Calculations on the reaction MoO2F2(g) + 1/4 (CH3)3CNH2(g) → Mo(s) + CO2(g) + 1/4 NH3(g) + 2 HF(g) with rev-vdW-DF2 (remark: this method missed its lab check, putting depositions too far uphill) yield a ΔE$_{rxn}$ (electronic) of 1.76 eV, a reaction Gibbs energy at 200 °C with all gaseous species at partial pressures of 1 bar of 0.49 eV, a reaction Gibbs energy at 300 °C with all gaseous species at partial pressures of 1 bar of 0.24 eV and a reaction Gibbs energy at 400 °C with all gaseous species at partial pressures of 1 bar of -0.01 eV.
With rev-vdW-DF2, we obtain for the reaction 5/8 Mo3Si(s) + SiH2Cl2(g) → 3/8 Mo5Si3(s) + 1/2 SiCl4(g) + H2(g) (remark: not checked against measurements) a ΔE$_{rxn}$ (electronic) of -0.46 eV, a reaction Gibbs energy at 200 °C with all gaseous species at partial pressures of 1 bar of -0.65 eV, a reaction Gibbs energy at 300 °C with all gaseous species at partial pressures of 1 bar of -0.68 eV and a reaction Gibbs energy at 400 °C with all gaseous species at partial pressures of 1 bar of -0.71 eV.
Calculations on the reaction Co(acac)3(g) + Si2Cl6(g) + 15/2 H2(g) → CoSi2(s) + 2 CH2CO(g) + 5 C2H4(g) + CO(g) + 6 HCl(g) + 3 H2O(g) (acac: acetylacetonate) with rev-vdW-DF2 (remark: this method missed its lab check, putting depositions too far uphill) yield a ΔE$_{rxn}$ (electronic) of 9.23 eV, a reaction Gibbs energy at 200 °C with all gaseous species at partial pressures of 1 bar of 2.80 eV, a reaction Gibbs energy at 300 °C with all gaseous species at partial pressures of 1 bar of 1.45 eV and a reaction Gibbs energy at 400 °C with all gaseous species at partial pressures of 1 bar of 0.14 eV.
Calculations on the reaction 1/2 [RhCl(CO)2]2(g) + 1/2 HCOOH(g) → Rh(s) + 1/2 CO2(g) + 2 CO(g) + HCl(g) with rev-vdW-DF2 (remark: this method missed its lab check, putting depositions too far uphill) yield a ΔE$_{rxn}$ (electronic) of 1.60 eV, a reaction Gibbs energy at 200 °C with all gaseous species at partial pressures of 1 bar of -0.22 eV, a reaction Gibbs energy at 300 °C with all gaseous species at partial pressures of 1 bar of -0.56 eV and a reaction Gibbs energy at 400 °C with all gaseous species at partial pressures of 1 bar of -0.89 eV.
With r²SCAN+rVV10//rev-vdW-DF2, we obtain for the reaction W(C6H6)2(g) + 5 SiH2Cl2(g) → WSi2(s) + 3 SiCl2(g) + 6 C2H2(g) + 3 H2(g) + 4 HCl(g) (remark: this method missed its lab check, putting depositions too far uphill) a ΔE$_{rxn}$ (electronic) of 19.54 eV, a reaction Gibbs energy at 200 °C with all gaseous species at partial pressures of 1 bar of 11.41 eV, a reaction Gibbs energy at 300 °C with all gaseous species at partial pressures of 1 bar of 9.90 eV and a reaction Gibbs energy at 400 °C with all gaseous species at partial pressures of 1 bar of 8.37 eV.
With RPBE//rev-vdW-DF2, we obtain for deposition of solid Ru from gaseous Ru(CO)$_{5}$ and N$_{2}$O by Ru(CO)$_{5}$ + 5 N$_{2}$O → Ru + 5 CO$_{2}$ + 5 N$_{2}$, with all other species gaseous (remark: this method missed its lab check, putting depositions too far uphill) a ΔE$_{rxn}$ (electronic) of -14.10 eV, a reaction Gibbs energy at 200 °C with all gaseous species at partial pressures of 1 bar of -16.60 eV, a reaction Gibbs energy at 300 °C with all gaseous species at partial pressures of 1 bar of -17.08 eV and a reaction Gibbs energy at 400 °C with all gaseous species at partial pressures of 1 bar of -17.57 eV.
With rev-vdW-DF2, we obtain for the reaction IrH(PF3)4(g) + 23/2 H2O(g) → Ir(s) + 23/4 O2(g) + 4 PH3(g) + 12 HF(g) (remark: this method missed its lab check, putting depositions too far uphill) a ΔE$_{rxn}$ (electronic) of 35.49 eV, a reaction Gibbs energy at 200 °C with all gaseous species at partial pressures of 1 bar of 27.60 eV, a reaction Gibbs energy at 300 °C with all gaseous species at partial pressures of 1 bar of 26.26 eV and a reaction Gibbs energy at 400 °C with all gaseous species at partial pressures of 1 bar of 24.91 eV.
Calculations on the reaction MoO$_{2}$Cl$_{2}$(g) + 5 SiH$_{2}$Cl$_{2}$(g) → MoSi$_{2}$(s) + 3 SiCl$_{2}$(g) + 6 HCl(g) + 2 H$_{2}$O(g), per MoO$_{2}$Cl$_{2}$ consumed with r²SCAN+rVV10//rev-vdW-DF2 (remark: this method missed its lab check, putting depositions too far uphill) yield a ΔE$_{rxn}$ (electronic) of 7.05 eV, a reaction Gibbs energy at 200 °C with all gaseous species at partial pressures of 1 bar of 3.93 eV, a reaction Gibbs energy at 300 °C with all gaseous species at partial pressures of 1 bar of 3.27 eV and a reaction Gibbs energy at 400 °C with all gaseous species at partial pressures of 1 bar of 2.62 eV.